When Au2K3CsH6 (space group P-3m1) is calculated with r2SCAN, the mean Cs Bader volume is 42.2 Å3, the mean K Bader volume is 23.2 Å3, the mean Au Bader volume is 39.5 Å3 and the mean H Bader volume is 11.9 Å3.
When Ru4EuB4 (space group I41/acd) is calculated with r2SCAN, the mean Eu Bader volume is 15.4 Å3, the mean Ru Bader volume is 14.6 Å3 and the mean B Bader volume is 8.0 Å3.
We ran r2SCAN on strontium zirconium trioxide (space group P4mm) and found that its mean Sr Bader volume is 17.6 Å3, its mean Zr Bader volume is 9.7 Å3 and its mean O Bader volume is 14.8 Å3.
When C8H6S2 (space group P21/c) is calculated with r2SCAN+rVV10, the mean C Bader volume is 11.5 Å3, the mean H Bader volume is 6.5 Å3 and the mean S Bader volume is 25.9 Å3.
We ran r2SCAN+rVV10 on HfLiCsSe3 (space group P21/m) and found that its mean Cs Bader volume is 37.2 Å3, its mean Li Bader volume is 3.5 Å3, its mean Hf Bader volume is 13.4 Å3 and its mean Se Bader volume is 36.9 Å3.
When Al3Nb2Ti3 (space group Immm) is calculated with r2SCAN, the mean Ti Bader volume is 12.8 Å3, the mean Nb Bader volume is 19.5 Å3 and the mean Al Bader volume is 18.8 Å3.
When PuNaF4 (space group P4/mmm) is calculated with r2SCAN+U, the mean Na Bader volume is 8.3 Å3, the mean Pu Bader volume is 17.8 Å3 and the mean F Bader volume is 15.0 Å3.
When LaGaI4 (space group C2/m) is calculated with r2SCAN+rVV10, the mean La Bader volume is 23.3 Å3, the mean Ga Bader volume is 24.3 Å3 and the mean I Bader volume is 51.6 Å3.
We ran r2SCAN+rVV10 on Na2K2TeS (space group P4mm) and found that its mean K Bader volume is 24.2 Å3, its mean Na Bader volume is 10.1 Å3, its mean Te Bader volume is 61.1 Å3 and its mean S Bader volume is 48.5 Å3.
We ran r2SCAN on Ga4MnZnS8 (space group P-4) and found that its mean Zn Bader volume is 13.4 Å3, its mean Mn Bader volume is 13.9 Å3, its mean Ga Bader volume is 12.5 Å3 and its mean S Bader volume is 27.8 Å3.
We ran r2SCAN on Cu2Pd8Mn (space group C2/m) and found that its mean Mn Bader volume is 10.7 Å3, its mean Pd Bader volume is 15.6 Å3 and its mean Cu Bader volume is 11.3 Å3.
When CrAlIn2O6 (space group R3) is calculated with r2SCAN+U, the mean In Bader volume is 11.7 Å3, the mean Al Bader volume is 3.3 Å3, the mean Cr Bader volume is 7.7 Å3 and the mean O Bader volume is 11.9 Å3.
When Li2In2GeSe6 (space group Cc) is calculated with r2SCAN+rVV10, the mean Li Bader volume is 4.2 Å3, the mean In Bader volume is 20.0 Å3, the mean Ge Bader volume is 14.5 Å3 and the mean Se Bader volume is 36.7 Å3.
When AlNi9Hf2 (space group P4/mmm) is calculated with r2SCAN, the mean Hf Bader volume is 11.8 Å3, the mean Ni Bader volume is 12.8 Å3 and the mean Al Bader volume is 5.3 Å3.
We ran r2SCAN on Ga2AgRh4Cr (space group P4/mmm) and found that its mean Cr Bader volume is 9.5 Å3, its mean Rh Bader volume is 16.3 Å3, its mean Ag Bader volume is 14.4 Å3 and its mean Ga Bader volume is 11.5 Å3.
We ran r2SCAN on MoHfP (space group P-62m) and found that its mean Hf Bader volume is 12.9 Å3, its mean Mo Bader volume is 16.5 Å3 and its mean P Bader volume is 17.4 Å3.
We ran r2SCAN on Ga4ZnAs4S (space group R3m) and found that its mean Zn Bader volume is 15.0 Å3, its mean Ga Bader volume is 16.2 Å3, its mean As Bader volume is 28.6 Å3 and its mean S Bader volume is 27.6 Å3.
We ran r2SCAN on full-Heusler Ru2CrAl (space group Fm-3m) and found that its mean Ru Bader volume is 18.9 Å3, its mean Cr Bader volume is 9.5 Å3 and its mean Al Bader volume is 5.1 Å3.
When InCu5La12 (space group Immm) is calculated with r2SCAN, the mean La Bader volume is 30.5 Å3, the mean Cu Bader volume is 25.8 Å3 and the mean In Bader volume is 45.1 Å3.
We ran r2SCAN+U on VRbF4 (space group C2/c) and found that its mean Rb Bader volume is 25.5 Å3, its mean V Bader volume is 7.8 Å3 and its mean F Bader volume is 14.6 Å3.
We ran r2SCAN on InZnAg2Sr (space group Imm2) and found that its mean Sr Bader volume is 20.5 Å3, its mean Ag Bader volume is 25.3 Å3, its mean Zn Bader volume is 20.3 Å3 and its mean In Bader volume is 25.6 Å3.
When PrK2Cl5 (space group Pnma) is calculated with r2SCAN+rVV10, the mean K Bader volume is 20.2 Å3, the mean Pr Bader volume is 19.0 Å3 and the mean Cl Bader volume is 31.5 Å3.
We ran r2SCAN+rVV10 on Ga2I3 (space group P21/c) and found that its mean Ga Bader volume is 21.8 Å3 and its mean I Bader volume is 46.7 Å3.
We ran r2SCAN on RuLa2Sr2LiO8 (space group Imm2) and found that its mean Li Bader volume is 2.7 Å3, its mean Sr Bader volume is 16.1 Å3, its mean La Bader volume is 18.3 Å3, its mean Ru Bader volume is 9.3 Å3 and its mean O Bader volume is 13.5 Å3.
We ran r2SCAN+rVV10 on C14H18CuMo4N10O13 (space group P-1) and found that its mean Cu Bader volume is 9.2 Å3, its mean Mo Bader volume is 9.8 Å3, its mean C Bader volume is 8.7 Å3, its mean O Bader volume is 16.1 Å3, its mean N Bader volume is 12.6 Å3 and its mean H Bader volume is 5.3 Å3.
When Bi2CmO4At (space group P4/mmm) is calculated with r2SCAN, the mean Bi Bader volume is 21.0 Å3, the mean Bader volume per curium atom is 16.6 Å3, the mean O Bader volume is 13.7 Å3 and the mean At Bader volume is 43.4 Å3.
We ran r2SCAN on AuTi3C (space group Pm-3m) and found that its mean Ti Bader volume is 9.9 Å3, its mean Au Bader volume is 29.3 Å3 and its mean C Bader volume is 13.1 Å3.
We ran r2SCAN on Ni2Cu3Zn3 (space group Pmmm) and found that its mean Ni Bader volume is 12.1 Å3, its mean Cu Bader volume is 11.8 Å3 and its mean Zn Bader volume is 11.5 Å3.
We ran r2SCAN on CaSiP2 (space group C2/c) and found that its mean Ca Bader volume is 14.3 Å3, its mean Si Bader volume is 8.5 Å3 and its mean P Bader volume is 31.4 Å3.
When PdNiFe (space group I4mm) is calculated with r2SCAN, the mean Fe Bader volume is 10.8 Å3, the mean Ni Bader volume is 11.7 Å3 and the mean Pd Bader volume is 15.3 Å3.
We ran r2SCAN on Zn2AuBa (space group R3m) and found that its mean Ba Bader volume is 31.0 Å3, its mean Au Bader volume is 29.3 Å3 and its mean Zn Bader volume is 20.4 Å3.
We ran r2SCAN on Sn2CuV (space group P4/nmm) and found that its mean V Bader volume is 13.5 Å3, its mean Cu Bader volume is 14.8 Å3 and its mean Sn Bader volume is 23.1 Å3.